DFT results

cubic Zr$_3$Zn$_3$N in Fd$\bar{3}$m by r2SCAN+D3(BJ)-ATM -> formation energy -0.87 eV per atom
cubic RhAsS in P2$_1$3 by GGA-PBEsol -> formation energy -0.72 eV per atom
tetragonal ordered Ni$_4$PdAl$_{2.5}$Ga$_{0.5}$ in I4/mmm by GGA-PBEsol -> formation energy -0.57 eV per atom
LiMgN in F-43m by GGA-PBEsol -> formation energy -0.70 eV per atom
monoclinic Co$_2$Pt$_2$NiAl in C2/m by r2SCAN+rVV10 (remark: doubtful: it includes the strain energy of another functional's geometry) -> formation energy -0.31 eV per atom
Mg3V2O8 in Cmce by DFT-LDA (remark: doubtful: it includes the strain energy of another functional's geometry) -> formation energy -2.91 eV per atom
CrB-type LaGa by MS-PBEl (remark: doubtful: it includes the strain energy of another functional's geometry) -> formation energy -0.63 eV per atom
tetragonal CoNi$_2$Cu in I4/mmm by SevenNet-l3i5 (machine-learned potential) -> formation energy 0.06 eV per atom
monoclinic CoPdB$_2$ in P2$_1$/c by GGA-PBEsol -> formation energy -0.16 eV per atom
trigonal SrCuO$_6$I in P312 by r2SCAN+D4 (remark: doubtful: it includes the strain energy of another functional's geometry) -> formation energy -1.27 eV per atom
Ca3Cu7MgZn in R-3m by r2SCAN+rVV10 (remark: doubtful: it includes the strain energy of another functional's geometry) -> formation energy -0.09 eV per atom
trigonal ordered Fr$_2$KI$_{1.5}$Cl$_{1.5}$ in P$\bar{3}$m1 by HSE -> formation energy -1.82 eV per atom
tetragonal TiAu$_2$ in I4/mmm by PET-OMat-S (machine-learned potential) -> formation energy -0.47 eV per atom
Ag6Al in I4/mmm by HSE (remark: doubtful: it includes the strain energy of another functional's geometry) -> formation energy -0.02 eV per atom
tetragonal SrRh$_2$Sn$_2$ in I4/mmm by rev-vdW-DF2 (remark: doubtful: it includes the strain energy of another functional's geometry) -> formation energy -0.47 eV per atom
tetragonal Lu$_2$Ni$_2$Sn in P4/mbm by MS0 (remark: doubtful: it includes the strain energy of another functional's geometry) -> formation energy -0.61 eV per atom
orthorhombic ordered In$_{0.5}$Al$_{0.5}$P$_{0.25}$Sb$_{0.75}$ in Cmm2 by GGA-PBEsol -> formation energy -0.12 eV per atom
orthorhombic potassium cyanide (KCN) in Pmmn by r2SCAN+rVV10 (remark: doubtful: it includes the strain energy of another functional's geometry) -> formation energy -0.42 eV per atom [expt.: KCN (Fm-3m): formation enthalpy = -113 kJ/mol, or -0.3904 eV/atom (298 K)]
rhombohedral CsLaTe$_2$ in R$\bar{3}$m by SevenNet-0 (machine-learned potential) -> formation energy -1.54 eV per atom
Ti4VGa3 in I4/mcm by PET-OMat-S (machine-learned potential) -> formation energy -0.40 eV per atom
CdBe2HgTe4 in I-4 by HSE -> formation energy -0.44 eV per atom
monoclinic Pb$_3$Zn$_2$S$_2$Te$_3$ in Cm by r2SCAN+rVV10 (remark: doubtful: it includes the strain energy of another functional's geometry) -> formation energy -0.48 eV per atom
tetragonal LaNiGeN in P4/nmm by DFT-LDA (remark: doubtful: it includes the strain energy of another functional's geometry) -> formation energy -1.05 eV per atom
trigonal cesium hexafluorostannate (Cs$_2$SnF$_6$) in P$\bar{3}$m1 by SevenNet-l3i5 (machine-learned potential) -> formation energy -2.81 eV per atom
cubic FeCoNi$_6$ in Fm$\bar{3}$m by GAM -> formation energy -0.05 eV per atom
Sc8Ag3AuHg2Al2 in Cm by HSE -> formation energy -0.49 eV per atom
BaZnTiSe4 in P4/nbm by r2SCAN+D3(BJ) -> formation energy -1.46 eV per atom
HfZr5GaSb2 in Amm2 by GGA-PBEsol -> formation energy -0.69 eV per atom
hexagonal lead selenide (PbSe) in P6$_3$/mmc by optB86b-vdW (remark: doubtful: it includes the strain energy of another functional's geometry) -> formation energy -0.53 eV per atom [expt.: PbSe (Fm-3m): formation enthalpy = -102.9 kJ/mol (298 K)]
monoclinic Mo$_2$As$_3$ in P2$_1$/m by r2SCAN+rVV10 (remark: doubtful: it includes the strain energy of another functional's geometry) -> formation energy -0.24 eV per atom
tetragonal FeCoNi in P4/mmm by GGA-PBEsol -> formation energy 0.01 eV per atom
trigonal BiB$_2$O$_4$F in P3$_2$ by GGA-PBEsol -> formation energy -2.29 eV per atom